Cs4CrTe4(110) surface (I-42m, No. 121), 10.6 Å film
functional: MACE-MPA-0 (machine-learned potential)
surface energy: 0.21 J/m2

Fr4K2ICl5 (P-3m1)
functional: r²SCAN
elastic Debye temperature: 116.8 K